{"formula": "β-Li₃TaO₄", "sg": "No. 15", "case": "Ru atom occupying a Ta lattice site (Ru_Ta), 1 of 4 replaced", "xc": "r2SCAN", "total magnetic moment per cell [Bohr magnetons]": 3}
{"formula": "cristobalite-like GeSe₂", "sg": "No. 122", "case": "Ta atom occupying a Ge lattice site (Ta_Ge), 1 of 10 replaced", "xc": "EV93", "total magnetic moment per cell [Bohr magnetons]": 0.994, "largest local spin magnetic moment μ_spin [Bohr magnetons]": 0.488}
{"formula": "zircon-type GdVO₄", "case": "Ca atom occupying a Gd lattice site (Ca_Gd), 1 of 6 replaced", "xc": "PBEsol", "total magnetic moment per cell [Bohr magnetons]": 34, "largest local spin magnetic moment μ_spin [Bohr magnetons]": 6.868}
{"formula": "BaRh₄SO₇", "sg": "No. 8", "case": "short dopant–dopant distance", "xc": "r2SCAN", "remark": "doubtful", "total magnetic moment per cell [Bohr magnetons]": 0.130, "largest local spin magnetic moment μ_spin [Bohr magnetons]": 0.182}
{"formula": "SnHgS₂", "sg": "No. 156", "case": "Bi atom occupying a S lattice site (Bi_S) (site 1 of 2), 1 of 18 replaced", "xc": "PBEsol", "remark": "doubtful", "total magnetic moment per cell [Bohr magnetons]": 0.500, "largest local spin magnetic moment μ_spin [Bohr magnetons]": 0.118}
{"formula": "Sr₂ZrSnO₆", "sg": "No. 14", "case": "Bi atom occupying a Sn lattice site (Bi_Sn), 1 of 4 replaced", "xc": "DD-PBE0", "remark": "doubtful", "total magnetic moment per cell [Bohr magnetons]": 0.500, "largest local spin magnetic moment μ_spin [Bohr magnetons]": 0.093}
{"formula": "Ge3N4", "sg": "P31c", "case": "Co substituting for Ge (site 1 of 2), 1 in 12", "xc": "r²SCAN+rVV10", "total magnetic moment per cell [Bohr magnetons]": 5, "largest local spin magnetic moment μ_spin [Bohr magnetons]": 2.918}
{"formula": "NbCr₂Se₆", "case": "neutral Nb-on-Cr antisite (Nb_Cr) in a sheet, periodic cell with 27 atoms", "xc": "LDA", "remark": "doubtful", "total magnetic moment per cell [Bohr magnetons]": 11.37}
{"formula": "LaCrO₃", "sg": "No. 167", "case": "Pb atom occupying a La lattice site (Pb_La), 1 of 8 replaced", "xc": "PBEsol", "remark": "doubtful", "total magnetic moment per cell [Bohr magnetons]": 0.000, "largest local spin magnetic moment μ_spin [Bohr magnetons]": 2.069}
{"formula": "Fr₄OCl₂", "sg": "No. 139", "case": "P atom occupying an O lattice site (P_O), 1 of 5 replaced", "xc": "r2SCAN", "remark": "doubtful: the moment doesn't fit the electron count, so bands are partly filled on this k-mesh", "total magnetic moment per cell [Bohr magnetons]": 1.245, "largest local spin magnetic moment μ_spin [Bohr magnetons]": 0.770}
{"formula": "Mg₂SiO₄", "sg": "No. 36", "case": "B atom occupying a Si lattice site (B_Si), 1 of 6 replaced", "xc": "LMBJ", "total magnetic moment per cell [Bohr magnetons]": 1, "largest local spin magnetic moment μ_spin [Bohr magnetons]": 0.715}
{"formula": "wolframite-type MgWO4", "sg": "P2/c", "case": "Cd substituting for W, 1 in 4", "xc": "r²SCAN-L", "total magnetic moment per cell [Bohr magnetons]": 4, "largest local spin magnetic moment μ_spin [Bohr magnetons]": 0.797}